Calculated properties

amorphous InGaZnO₄, O atom (bonded to 1 In, 1 Ga and 1 Zn at 1.83 to 2.17 Å) (the lower in coupling of 2 such), pristine structure from quench run 4
functional: LAK on r2SCAN geometries
remark: such values missed their lab check; a learned potential made the glass
¹⁷O C_Q: 3.03 MHz